Simulation summary

compound & space group & system & method & result \\
\hline
CaAl2Si2-type BaMg2As2 & P-3m1 & Se on As's site, in the growth that favours it most & r2SCAN+rVV10 with HSE06 band edges & formation energy with the Fermi level at midgap -0.11 eV \\
tetragonal InPd$_4$Mg$_3$ & I4/mmm, no. 139 & (114)-oriented surface, outermost layer InPd4Mg3, subsurface InPd4Mg3 & r²SCAN & directionally averaged tensile surface stress 1.7 N/m \\